According to PBE0-D3(BJ)/SMD//B3LYP-D4, the aqueous cleavage of the Si-N bond of Si(NH2)2(OH)-NHSiH3 (a cluster model of silicon nitride) by water (helped by H2SO4) (3 further explicit waters, etchant at 1 mol/L, its parts already together, an alternative to the lowest path found, associative path) (remark: this method missed its lab check; ωB97M-V's Si-N barriers are far below those from measured etch rates) has a Gibbs energy barrier at 25 °C (largest rise from the reactants or any minimum reached first) of 42.2 kJ/mol.